Computed values

Q: What does r2SCAN meta-GGA give for rhombohedral ScLaS2 (R-3m)?
A: The surface energy of the lowest termination of the easiest face is 0.61 J/m² and the work function of the lowest termination of the easiest face is 2.40 eV.

Q: What does r2SCAN meta-GGA give for trigonal WLa2O6 (P-3)?
A: The surface energy of the lowest termination of the easiest face is 0.73 J/m².